DFT results

Q: What does r²SCAN + one-dimensional multiphonon theory with HSE06 coupling give for the Mg–vacancy complex (Mg_{Ga}–Va_{Ga}) in monoclinic gallium sesquioxide (first Ga site 4-coordinate by O, mean 1.84 Å, second Ga site 6-coordinate by O, mean 2.00 Å, spin-only moments 2 μB (charge -2) and 1 μB (charge -3), charge -2 in a higher-lying local minimum) (remark: the pair isn't bound at some charges; an unsure charge correction; the host also self-traps holes; its two charges lie on unlike sites; from an extrapolated curve; other routes probably dominate; near or past the s-wave limit, so it only shows fast capture; such values missed their lab check badly, and real capture can be far faster)?
A: The direct multiphonon-emission cross section for valence-band hole capture at room temperature, q = -3 is 9.6e-14 cm².